Within r²SCAN, Sr4Bi2O9 [No. 14] is found to have a bulk over shear modulus of 2.07, a longitudinal sound speed of 5.14 km/s, a transverse sound speed of 2.79 km/s, a mean sound speed of 3.11 km/s, a Debye temperature of 372 K and a minimum lattice thermal conductivity of 0.96 W/(m K).

Nb3Se4 [No. 12] was studied in r²SCAN (remark: metallic, and in good metals electrons carry most of the heat), where its bulk over shear modulus equals 1.63, its longitudinal sound speed equals 4.91 km/s, its transverse sound speed equals 2.85 km/s, its mean sound speed equals 3.16 km/s, its Debye temperature equals 344 K and its minimum lattice thermal conductivity equals 0.79 W/(m K).

RbPrSe2 [No. 166] was studied in r2SCAN+rVV10, where its bulk over shear modulus equals 1.64, its longitudinal sound speed equals 3.76 km/s, its transverse sound speed equals 2.18 km/s, its mean sound speed equals 2.42 km/s, its Debye temperature equals 225 K and its minimum lattice thermal conductivity equals 0.44 W/(m K).

Ba6IrN [C2/m] was studied in r2SCAN+rVV10 (remark: metallic, and in good metals electrons carry most of the heat), where its bulk over shear modulus equals 1.79, its longitudinal sound speed equals 2.30 km/s, its transverse sound speed equals 1.30 km/s, its mean sound speed equals 1.45 km/s, its Debye temperature equals 122 K and its minimum lattice thermal conductivity equals 0.22 W/(m K).

TaMnFeGa [No. 216] was studied in r²SCAN (remark: metallic, and in good metals electrons carry most of the heat), where its bulk over shear modulus equals 2.71, its longitudinal sound speed equals 4.70 km/s, its transverse sound speed equals 2.34 km/s, its mean sound speed equals 2.62 km/s, its Debye temperature equals 322 K and its minimum lattice thermal conductivity equals 0.89 W/(m K).

Mg3Zr4 [No. 139] was studied in r²SCAN (remark: metallic, and in good metals electrons carry most of the heat), where its bulk over shear modulus equals 1.93, its longitudinal sound speed equals 4.75 km/s, its transverse sound speed equals 2.63 km/s, its mean sound speed equals 2.93 km/s, its Debye temperature equals 306 K and its minimum lattice thermal conductivity equals 0.69 W/(m K).

Within r²SCAN, ScTa4Fe5 [P4/mmm] (remark: metallic, and in good metals electrons carry most of the heat) is found to have a bulk over shear modulus of 2.27, a longitudinal sound speed of 4.81 km/s, a transverse sound speed of 2.53 km/s, a mean sound speed of 2.83 km/s, a Debye temperature of 346 K and a minimum lattice thermal conductivity of 0.92 W/(m K).

La4Pd5Pt2 [No. 10] was studied in r²SCAN (remark: metallic, and in good metals electrons carry most of the heat), where its bulk over shear modulus equals 3.68, its longitudinal sound speed equals 3.64 km/s, its transverse sound speed equals 1.63 km/s, its mean sound speed equals 1.84 km/s, its Debye temperature equals 194 K and its minimum lattice thermal conductivity equals 0.48 W/(m K).

Within r²SCAN, VCrIr2 [No. 123] (remark: metallic, and in good metals electrons carry most of the heat) is found to have a bulk over shear modulus of 1.84, a longitudinal sound speed of 5.56 km/s, a transverse sound speed of 3.12 km/s, a mean sound speed of 3.48 km/s, a Debye temperature of 433 K and a minimum lattice thermal conductivity of 1.2 W/(m K).

Within r2SCAN+rVV10, PaHSeBr [R3m] is found to have a bulk over shear modulus of 1.71, a longitudinal sound speed of 3.00 km/s, a transverse sound speed of 1.72 km/s, a mean sound speed of 1.91 km/s, a Debye temperature of 201 K and a minimum lattice thermal conductivity of 0.45 W/(m K).

MgMnSnF6 [No. 149] was studied in r2SCAN+U, where its bulk over shear modulus equals 3.20, its longitudinal sound speed equals 4.98 km/s, its transverse sound speed equals 2.34 km/s, its mean sound speed equals 2.64 km/s, its Debye temperature equals 323 K and its minimum lattice thermal conductivity equals 0.91 W/(m K).

Within r2SCAN+rVV10, La2Te5 [No. 63] (remark: metallic, and in good metals electrons carry most of the heat) is found to have a bulk over shear modulus of 1.87, a longitudinal sound speed of 3.44 km/s, a transverse sound speed of 1.92 km/s, a mean sound speed of 2.14 km/s, a Debye temperature of 200 K and a minimum lattice thermal conductivity of 0.40 W/(m K).

Gd2HfS5 [Pnma] was studied in r²SCAN, where its bulk over shear modulus equals 1.84, its longitudinal sound speed equals 4.83 km/s, its transverse sound speed equals 2.71 km/s, its mean sound speed equals 3.02 km/s, its Debye temperature equals 328 K and its minimum lattice thermal conductivity equals 0.76 W/(m K).

Within r2SCAN+rVV10, Tl2TcCl6 [Fm-3m] is found to have a bulk over shear modulus of 2.15, a longitudinal sound speed of 2.77 km/s, a transverse sound speed of 1.48 km/s, a mean sound speed of 1.66 km/s, a Debye temperature of 167 K and a minimum lattice thermal conductivity of 0.37 W/(m K).

Ca3Ni4Ge2 [C2/m] was studied in r²SCAN (remark: metallic, and in good metals electrons carry most of the heat), where its bulk over shear modulus equals 2.31, its longitudinal sound speed equals 4.90 km/s, its transverse sound speed equals 2.57 km/s, its mean sound speed equals 2.87 km/s, its Debye temperature equals 325 K and its minimum lattice thermal conductivity equals 0.81 W/(m K).

Within r2SCAN+rVV10, SrLa2SnO [No. 123] (remark: metallic, and in good metals electrons carry most of the heat) is found to have a bulk over shear modulus of 1.76, a longitudinal sound speed of 4.30 km/s, a transverse sound speed of 2.45 km/s, a mean sound speed of 2.72 km/s, a Debye temperature of 274 K and a minimum lattice thermal conductivity of 0.58 W/(m K).